hydrogenated a-SiC containing 42 atom % H (Si₄₀C₄₄H₆₀ supercell), reaction Si-C + H2O → Si-OH + H-C of one molecule with one Si-C bond, at one 1.9 Å bond picked as typical, with the attacked Si bonded to 4 C, and the leaving C to 2 H and 2 Si at angles of 106°, 108° and 109° to the bond, in the product / r²SCAN+rVV10 (remark: the glass is a bond-switching model) / Si–C distance (attacked atom to leaving atom): 3.65 angstrom / internuclear distance r between the attacked silicon and the oxygen of the attacking molecule: 1.64 angstrom / O(molecule)–H(transferred) distance: 2.23 angstrom / C···H distance (leaving atom to transferred atom): 1.09 angstrom
hydrogenated amorphous SiCN with 39 atomic percent hydrogen (simulated as Si₃₆N₂₂C₂₈H₅₄), reaction Si-C + CH3OH → Si-OCH3 + H-C of one molecule with one Si-C bond, at one 1.87 Å bond picked as typical, with the attacked Si bonded to 1 N and 3 C, and the leaving C to 2 H and 2 Si at angles of 105°, 113° and 117° to the bond, with the molecule beside it, before it reacts / r²SCAN+rVV10 (remark: the glass is a bond-switching model) / Si–C distance (attacked atom to leaving atom): 1.87 angstrom / internuclear distance r between the attacked silicon and the oxygen of the attacking molecule: 5.17 angstrom / O(molecule)–H(transferred) distance: 0.97 angstrom / C···H distance (leaving atom to transferred atom): 5.16 angstrom